Relaxed structures from a DFT study of Si on Ga's site at the Sb core of the 90° Shockley partial in GaSb (F-43m)

They can include metastable forms and reference structures, such as a clean host or a free molecule. Learned potentials proposed many of the starting structures, and made any amorphous part.

The defect in the dipole's cell (Ga287Sb288Si, charge -2, net moment 1 μB), relaxed in r2SCAN:
576
Lattice="21.2393 -21.3152 0.0118 23.7565 21.3152 -0.032 0 0 17.3492" pbc="T T T"
Sb 22.116 -18.212 0.01
Ga 24.588 -17.309 0.008
Sb 11.873 -11.135 0.007
Sb 21.981 -7.561 -0.001
Ga 31.924 -6.694 -0.006
Ga 9.308 -6.629 0.009
Sb 9.219 -3.962 0.013
Sb 24.612 -4.002 -0.004
Ga 4.16 -3.103 0.013
Ga 19.658 -3.121 -0.007
Sb 20.006 -0.472 -0.006
Sb 27.401 -0.442 -0.012
Ga 38.824 0.296 0.011
Ga 1.269 0.45 0.042
Sb 22.843 3.096 -0.009
Sb 30.383 3.093 -0.008
Sb 15.511 3.231 -0.009
Ga 32.988 3.913 0.026
Ga 17.991 4.046 -0.008
Ga 25.367 4.002 -0.006
Sb 33.058 6.602 0.006
Sb 18.064 6.679 -0.009
Sb 25.494 6.661 -0.01
Ga 28.016 7.548 -0.005
Ga 35.605 7.471 -0.018
Ga 20.549 7.556 -0.013
Sb 20.578 10.202 -0.011
Sb 28.06 10.211 -0.011
Ga 15.612 11.034 0.001
Ga 23.066 11.099 -0.018
Ga 30.579 11.096 -0.003
Sb 15.584 13.666 0.033
Sb 23.034 13.753 -0.019
Sb 30.557 13.766 -0.015
Ga 25.524 14.652 -0.021
Sb 25.423 17.308 -0.023
Ga 34.487 -3.185 0.066
Sb 34.903 -0.599 0.149
Sb 3.802 -0.446 0.101
Ga 8.606 0.43 0.071
Ga 14.945 0.671 0.336
Ga 12.657 0.663 1.337
Sb 13.231 -3.872 1.995
Sb 11.87 3.155 2.016
Sb 28.187 -14.616 2.145
Sb 30.628 -11.086 2.131
Ga 33.129 -10.268 2.145
Sb 33.122 -7.644 2.145
Ga 28.216 -6.662 2.147
Ga 13.175 -6.564 2.085
Sb 28.326 -4.011 2.144
Ga 15.86 -3.057 2.136
Ga 30.823 -3.128 2.149
Sb 31.069 -0.477 2.107
Sb 37.485 -0.541 2.11
Ga 42.545 0.454 2.143
Ga 36.911 3.785 2.143
Ga 7.027 4.059 2.116
Ga 14.28 4.148 2.123
Sb 36.874 6.514 2.141
Ga 9.414 7.602 2.086
Ga 21.773 14.633 2.145
Sb 21.653 17.282 2.134
Ga 24.123 18.193 2.134
Sb 18.359 -18.215 2.164
Ga 20.848 -17.309 2.172
Sb 20.738 -14.654 2.167
Ga 15.635 -13.828 2.17
Ga 23.231 -13.763 2.164
Sb 15.643 -11.133 2.161
Sb 23.197 -11.106 2.162
Ga 10.622 -10.184 2.179
Ga 18.165 -10.226 2.172
Ga 25.687 -10.201 2.162
Sb 18.21 -7.551 2.179
Sb 25.72 -7.55 2.159
Sb 10.637 -7.482 2.17
Ga 35.59 -6.762 2.217
Ga 20.738 -6.67 2.171
Sb 5.464 -3.968 2.191
Sb 20.866 -4.006 2.179
Ga 23.394 -3.101 2.166
Ga 38 -3.115 2.163
Ga 7.972 -3.023 2.226
Sb 16.408 -0.439 2.236
Sb 23.676 -0.447 2.182
Ga 18.901 0.433 2.196
Ga 26.203 0.466 2.159
Sb 34.263 2.955 2.194
Sb 4.593 3.101 2.166
Sb 19.141 3.089 2.163
Sb 26.601 3.109 2.167
Ga 21.637 3.991 2.165
Ga 29.167 3.984 2.179
Sb 21.759 6.649 2.158
Sb 29.274 6.654 2.167
Sb 14.346 6.759 2.155
Ga 31.824 7.506 2.189
Ga 16.844 7.554 2.159
Ga 24.258 7.555 2.159
Sb 16.856 10.184 2.166
Sb 24.306 10.215 2.156
Sb 31.86 10.2 2.166
Ga 19.33 11.085 2.152
Ga 26.81 11.115 2.156
Sb 19.298 13.732 2.153
Sb 26.792 13.778 2.153
Ga 29.3 14.683 2.157
Sb 23.807 20.851 2.153
Sb 35.586 -4.137 2.256
Ga 33.627 0.321 2.286
Ga 5.102 0.46 2.253
Sb 7.69 -0.357 2.412
Sb 12.667 -0.385 3.866
Ga 12.083 -2.982 4.219
Ga 38.846 0.416 4.181
Ga 10.666 4.114 4.216
Sb 10.652 6.743 4.24
Sb 22.113 -18.208 4.343
Ga 24.59 -17.308 4.345
Sb 16.968 -14.665 4.334
Sb 24.474 -14.657 4.335
Ga 19.474 -13.77 4.337
Ga 26.952 -13.763 4.328
Sb 11.88 -11.132 4.34
Sb 19.446 -11.108 4.334
Sb 26.906 -11.117 4.326
Ga 14.39 -10.18 4.319
Ga 21.953 -10.22 4.332
Ga 29.388 -10.24 4.308
Sb 21.995 -7.561 4.332
Sb 29.389 -7.609 4.316
Sb 14.411 -7.482 4.295
Ga 31.887 -6.818 4.311
Ga 24.498 -6.656 4.328
Ga 16.957 -6.622 4.347
Ga 9.394 -6.509 4.348
Sb 31.901 -4.206 4.302
Sb 39.229 -4.061 4.314
Sb 24.625 -4.002 4.325
Ga 4.118 -3.113 4.343
Ga 19.623 -3.099 4.347
Ga 27.133 -3.102 4.314
Sb 27.401 -0.451 4.32
Sb 41.373 -0.466 4.305
Ga 29.914 0.415 4.283
Ga 1.258 0.457 4.335
Sb 30.427 3.049 4.342
Sb 15.426 3.097 4.268
Sb 22.85 3.099 4.337
Sb 38.328 3.05 4.309
Sb 8.201 3.23 4.32
Ga 17.915 3.971 4.324
Ga 25.374 4.008 4.333
Ga 40.825 3.989 4.301
Sb 18.033 6.624 4.323
Sb 25.504 6.672 4.327
Ga 20.519 7.529 4.322
Ga 35.624 7.475 4.313
Ga 13.125 7.608 4.323
Ga 28.027 7.571 4.326
Sb 13.119 10.23 4.324
Sb 20.559 10.182 4.317
Sb 28.084 10.242 4.322
Ga 15.619 11.049 4.332
Ga 23.045 11.09 4.321
Ga 30.609 11.148 4.323
Sb 15.605 13.675 4.345
Sb 23.016 13.746 4.317
Sb 30.622 13.836 4.319
Ga 18.059 14.613 4.323
Ga 25.504 14.645 4.316
Sb 25.389 17.299 4.309
Ga 20.43 18.195 4.311
Sb 17.048 -3.948 4.359
Sb 9.418 -3.796 4.354
Ga 34.33 -3.279 4.433
Sb 3.769 -0.454 4.35
Sb 19.964 -0.45 4.431
Ga 15.152 0.423 4.385
Ga 22.502 0.449 4.383
Ga 33.065 3.85 4.387
Sb 33.087 6.561 4.365
Ga 8.798 0.665 4.686
Sb 33.885 -0.68 4.819
Ga 11.078 0.654 5.691
Sb 31.275 -0.631 6.285
Sb 37.767 -0.482 6.396
Sb 11.814 3.147 6.364
Ga 9.423 7.583 6.43
Sb 18.357 -18.212 6.516
Ga 20.849 -17.314 6.518
Sb 20.737 -14.655 6.512
Sb 28.182 -14.609 6.514
Ga 15.696 -13.764 6.501
Ga 23.231 -13.768 6.509
Sb 15.673 -11.089 6.486
Sb 23.192 -11.11 6.505
Sb 30.631 -11.096 6.474
Ga 10.626 -10.188 6.51
Ga 18.193 -10.209 6.502
Ga 25.682 -10.211 6.494
Ga 33.118 -10.236 6.503
Sb 25.711 -7.561 6.498
Sb 33.116 -7.612 6.505
Sb 10.637 -7.487 6.514
Sb 18.234 -7.545 6.497
Ga 35.609 -6.791 6.524
Ga 20.76 -6.665 6.501
Ga 28.206 -6.686 6.489
Ga 13.171 -6.567 6.485
Sb 5.429 -3.998 6.503
Sb 20.891 -4.008 6.498
Sb 28.288 -4.042 6.492
Sb 13.22 -3.873 6.475
Ga 30.781 -3.218 6.455
Ga 7.927 -3.052 6.501
Ga 23.422 -3.105 6.501
Ga 37.98 -3.147 6.472
Sb 23.754 -0.456 6.518
Ga 26.268 0.466 6.506
Ga 42.565 0.458 6.477
Sb 4.585 3.115 6.507
Sb 19.111 3.081 6.5
Sb 26.614 3.114 6.497
Ga 14.298 4.01 6.454
Ga 21.618 3.984 6.495
Ga 29.172 3.994 6.481
Ga 37.039 3.956 6.499
Ga 7.032 4.07 6.516
Sb 21.747 6.646 6.493
Sb 36.945 6.63 6.487
Sb 14.323 6.66 6.473
Sb 29.277 6.663 6.491
Ga 16.814 7.52 6.486
Ga 24.249 7.548 6.49
Ga 31.82 7.531 6.499
Sb 16.846 10.158 6.492
Sb 24.297 10.208 6.488
Sb 31.858 10.217 6.491
Ga 19.325 11.064 6.485
Ga 26.801 11.104 6.487
Sb 19.304 13.709 6.477
Sb 26.776 13.764 6.484
Ga 21.772 14.638 6.486
Ga 29.281 14.66 6.479
Sb 21.675 17.291 6.481
Ga 24.142 18.205 6.487
Sb 23.857 20.869 6.497
Sb 35.586 -4.169 6.555
Ga 15.812 -3.016 6.551
Sb 7.344 -0.434 6.606
Ga 18.66 0.44 6.588
Ga 4.865 0.453 6.558
Sb 34.516 3.03 6.561
Sb 16.059 -0.354 6.738
Ga 35.293 0.448 6.739
Sb 11.074 -0.415 8.197
Ga 11.716 -3.01 8.544
Ga 29.411 -10.197 8.643
Sb 14.448 -7.53 8.633
Sb 39.224 -4.093 8.632
Sb 41.391 -0.471 8.647
Sb 27.56 -0.449 8.615
Ga 30.162 0.438 8.569
Ga 38.881 0.393 8.606
Sb 30.469 3.09 8.624
Ga 10.678 4.093 8.553
Sb 10.641 6.721 8.6
Ga 13.124 7.57 8.639
Sb 13.118 10.199 8.647
Ga 18.059 14.584 8.636
Ga 20.418 18.185 8.645
Sb 22.112 -18.21 8.694
Ga 24.586 -17.309 8.688
Sb 16.963 -14.658 8.681
Sb 24.483 -14.652 8.679
Ga 19.471 -13.764 8.683
Ga 26.949 -13.714 8.671
Sb 11.883 -11.119 8.685
Sb 19.442 -11.099 8.679
Sb 26.92 -11.072 8.667
Ga 14.405 -10.211 8.661
Ga 21.952 -10.211 8.676
Sb 21.993 -7.55 8.677
Sb 29.435 -7.554 8.658
Ga 16.986 -6.657 8.67
Ga 24.503 -6.653 8.673
Ga 31.927 -6.689 8.672
Ga 9.309 -6.629 8.682
Sb 9.217 -3.962 8.687
Sb 17.111 -3.994 8.664
Sb 24.635 -3.993 8.676
Sb 31.979 -4.046 8.664
Ga 4.153 -3.102 8.693
Ga 19.664 -3.117 8.672
Ga 27.153 -3.088 8.668
Sb 20.013 -0.468 8.673
Ga 8.604 0.43 8.748
Ga 22.531 0.447 8.665
Ga 1.273 0.453 8.731
Sb 38.331 3.033 8.674
Sb 8.262 3.11 8.653
Sb 22.843 3.098 8.662
Sb 15.507 3.232 8.665
Ga 33.077 3.904 8.676
Ga 25.368 4.004 8.657
Ga 40.824 3.991 8.666
Ga 17.985 4.051 8.665
Sb 33.091 6.6 8.654
Sb 18.06 6.683 8.661
Sb 25.492 6.664 8.659
Ga 28.015 7.55 8.655
Ga 35.63 7.494 8.659
Ga 20.543 7.565 8.661
Sb 20.572 10.211 8.66
Sb 28.059 10.214 8.656
Ga 15.616 11.027 8.659
Ga 23.06 11.107 8.657
Ga 30.577 11.103 8.657
Sb 15.602 13.653 8.671
Sb 23.029 13.76 8.655
Sb 30.556 13.771 8.653
Ga 25.52 14.657 8.657
Sb 25.414 17.312 8.658
Ga 34.485 -3.264 8.766
Sb 3.804 -0.445 8.785
Ga 14.939 0.672 9.013
Sb 34.973 -0.677 9.133
Ga 12.653 0.662 10.013
Sb 13.231 -3.871 10.67
Sb 37.572 -0.646 10.658
Sb 11.868 3.154 10.691
Sb 28.186 -14.615 10.823
Ga 23.233 -13.759 10.846
Sb 15.647 -11.13 10.841
Sb 23.202 -11.102 10.841
Sb 30.624 -11.085 10.812
Ga 33.117 -10.259 10.828
Ga 18.169 -10.224 10.85
Ga 25.693 -10.194 10.841
Sb 33.11 -7.631 10.836
Sb 10.638 -7.479 10.846
Sb 25.733 -7.542 10.84
Ga 20.744 -6.666 10.847
Ga 13.176 -6.562 10.762
Ga 28.231 -6.649 10.83
Sb 28.351 -3.996 10.838
Ga 37.988 -3.249 10.804
Ga 15.86 -3.056 10.81
Ga 23.41 -3.096 10.841
Sb 31.162 -0.473 10.834
Sb 23.737 -0.447 10.836
Ga 26.298 0.455 10.793
Ga 42.527 0.452 10.83
Sb 4.594 3.102 10.844
Sb 19.14 3.094 10.835
Sb 26.619 3.107 10.814
Ga 36.906 3.797 10.843
Ga 21.636 3.996 10.834
Ga 29.183 3.975 10.806
Ga 7.027 4.06 10.793
Ga 14.279 4.147 10.799
Sb 36.878 6.523 10.828
Sb 21.757 6.652 10.828
Sb 29.282 6.65 10.813
Sb 14.346 6.757 10.83
Ga 31.824 7.524 10.825
Ga 9.412 7.603 10.764
Ga 16.845 7.551 10.832
Ga 24.258 7.556 10.828
Sb 16.857 10.18 10.832
Sb 24.305 10.215 10.826
Sb 31.859 10.212 10.821
Ga 19.329 11.085 10.829
Ga 26.81 11.114 10.826
Sb 19.297 13.732 10.82
Sb 26.792 13.776 10.826
Ga 21.771 14.633 10.824
Ga 29.301 14.681 10.83
Sb 21.649 17.281 10.822
Ga 24.119 18.194 10.824
Sb 23.794 20.852 10.837
Sb 18.36 -18.216 10.865
Ga 20.851 -17.307 10.863
Sb 20.738 -14.652 10.851
Ga 15.64 -13.824 10.851
Ga 10.625 -10.18 10.856
Sb 18.215 -7.548 10.856
Ga 35.609 -6.859 10.867
Sb 35.59 -4.256 10.926
Sb 5.464 -3.97 10.865
Sb 20.878 -4.002 10.855
Ga 30.858 -3.121 10.855
Ga 7.972 -3.024 10.901
Sb 16.407 -0.439 10.909
Ga 18.897 0.438 10.868
Ga 5.104 0.46 10.934
Sb 34.251 3.014 10.897
Sb 7.692 -0.358 11.09
Ga 33.645 0.409 11.118
Sb 12.668 -0.385 12.541
Ga 12.083 -2.982 12.893
Sb 15.429 3.096 12.942
Ga 10.667 4.111 12.891
Sb 10.652 6.74 12.915
Sb 22.124 -18.206 13.025
Ga 24.599 -17.299 13.023
Sb 16.935 -14.708 13.016
Sb 24.484 -14.647 13.013
Ga 19.448 -13.794 13.017
Ga 26.962 -13.744 13.006
Sb 11.878 -11.134 13.019
Sb 19.434 -11.127 13.012
Sb 26.927 -11.092 13.004
Ga 14.386 -10.183 12.998
Ga 21.945 -10.227 13.009
Ga 29.41 -10.196 12.988
Sb 21.994 -7.566 13.008
Sb 29.434 -7.553 13
Sb 14.41 -7.485 12.971
Ga 24.5 -6.653 13.005
Ga 31.928 -6.699 13.004
Ga 16.955 -6.624 13.022
Ga 9.393 -6.509 13.024
Sb 32.012 -4.061 13.029
Sb 39.227 -4.099 13.017
Sb 24.636 -3.997 13.004
Sb 17.047 -3.949 13.031
Sb 9.419 -3.797 13.028
Ga 4.122 -3.115 13.02
Ga 19.622 -3.097 13.016
Ga 27.148 -3.09 13.003
Sb 3.765 -0.456 13.028
Sb 41.293 -0.475 12.966
Sb 27.445 -0.44 12.995
Ga 38.689 0.287 12.983
Ga 22.521 0.447 13.028
Ga 1.252 0.455 13.014
Ga 29.964 0.467 12.991
Sb 38.254 2.955 13.016
Sb 22.857 3.098 12.998
Sb 30.397 3.104 13.004
Sb 8.202 3.228 12.995
Ga 40.767 3.935 12.996
Ga 17.917 3.975 12.998
Ga 25.384 4.002 12.989
Sb 18.033 6.628 13
Sb 33.058 6.631 13.017
Sb 25.509 6.667 12.99
Ga 20.521 7.527 12.997
Ga 35.613 7.473 12.997
Ga 13.124 7.603 12.997
Ga 28.034 7.56 12.986
Sb 13.118 10.225 12.997
Sb 20.561 10.18 12.992
Sb 28.086 10.234 12.988
Ga 15.626 11.013 13.011
Ga 23.049 11.084 12.996
Ga 30.611 11.142 12.992
Sb 15.608 13.632 13.022
Sb 23.019 13.74 12.991
Sb 30.623 13.831 12.99
Ga 18.057 14.56 13.008
Ga 25.507 14.64 12.992
Sb 25.395 17.295 12.988
Ga 20.435 18.204 13.005
Ga 34.481 -3.159 13.063
Sb 19.975 -0.449 13.09
Ga 15.152 0.422 13.058
Ga 32.989 3.957 13.051
Sb 34.967 -0.583 13.164
Ga 8.802 0.664 13.362
Ga 11.081 0.654 14.366
Sb 11.816 3.145 15.039
Sb 30.639 -11.086 15.148
Sb 13.22 -3.874 15.149
Ga 42.519 0.438 15.143
Ga 14.301 4.006 15.128
Sb 14.326 6.655 15.146
Ga 9.428 7.589 15.103
Sb 18.348 -18.227 15.189
Ga 20.842 -17.318 15.19
Sb 20.731 -14.661 15.187
Sb 28.188 -14.604 15.187
Ga 15.626 -13.838 15.178
Ga 23.228 -13.766 15.183
Sb 15.641 -11.142 15.16
Sb 23.196 -11.107 15.179
Ga 10.622 -10.188 15.187
Ga 18.164 -10.241 15.175
Ga 25.687 -10.197 15.169
Ga 33.125 -10.224 15.172
Sb 18.218 -7.568 15.17
Sb 33.128 -7.594 15.177
Sb 10.635 -7.487 15.189
Sb 25.725 -7.544 15.173
Ga 35.635 -6.817 15.203
Ga 20.745 -6.679 15.172
Ga 13.17 -6.568 15.16
Ga 28.221 -6.647 15.166
Sb 35.636 -4.187 15.226
Sb 5.436 -4.005 15.178
Sb 20.878 -4.018 15.168
Sb 28.335 -3.996 15.175
Si 38.036 -3.239 15.175
Ga 7.931 -3.054 15.176
Ga 23.408 -3.11 15.169
Ga 30.834 -3.107 15.179
Ga 15.812 -3.016 15.223
Sb 37.577 -0.688 15.201
Sb 23.735 -0.459 15.177
Sb 31.142 -0.466 15.163
Ga 4.87 0.454 15.229
Ga 26.242 0.471 15.159
Sb 34.22 2.966 15.209
Sb 4.593 3.116 15.181
Sb 19.117 3.081 15.172
Sb 26.597 3.117 15.17
Ga 36.861 3.78 15.181
Ga 21.628 3.979 15.164
Ga 29.147 4.008 15.171
Ga 7.038 4.074 15.189
Sb 36.864 6.51 15.164
Sb 21.753 6.641 15.165
Sb 29.266 6.672 15.168
Ga 16.816 7.516 15.169
Ga 24.258 7.539 15.162
Ga 31.807 7.543 15.186
Sb 16.846 10.155 15.183
Sb 24.302 10.2 15.161
Sb 31.852 10.224 15.171
Ga 19.328 11.049 15.165
Ga 26.808 11.093 15.16
Sb 19.309 13.695 15.165
Sb 26.781 13.754 15.157
Ga 21.777 14.627 15.162
Ga 29.286 14.651 15.154
Sb 21.681 17.281 15.158
Ga 24.146 18.205 15.16
Sb 23.828 20.865 15.165
Sb 7.347 -0.436 15.279
Ga 33.701 0.305 15.286
Ga 18.668 0.44 15.252
Sb 16.065 -0.354 15.407
Sb 11.077 -0.415 16.871
Ga 11.717 -3.01 17.219
Ga 10.68 4.092 17.226
Sb 16.938 -14.69 17.349
Sb 24.484 -14.652 17.35
Ga 26.95 -13.714 17.343
Sb 19.429 -11.115 17.35
Sb 26.92 -11.073 17.339
Ga 14.393 -10.224 17.331
Ga 21.94 -10.221 17.346
Ga 29.411 -10.197 17.315
Sb 29.433 -7.555 17.328
Sb 14.443 -7.54 17.304
Ga 16.98 -6.663 17.341
Ga 24.489 -6.659 17.342
Sb 32.007 -4.057 17.336
Sb 39.212 -4.104 17.334
Sb 17.105 -3.999 17.337
Ga 27.121 -3.093 17.336
Sb 41.365 -0.477 17.326
Ga 22.52 0.447 17.332
Ga 29.917 0.46 17.293
Sb 38.284 2.951 17.317
Sb 8.264 3.109 17.327
Ga 40.773 3.956 17.319
Sb 10.643 6.72 17.272
Ga 13.127 7.565 17.308
Sb 13.121 10.193 17.313
Ga 18.048 14.557 17.319
Ga 20.421 18.193 17.305
Ga 19.449 -13.782 17.352
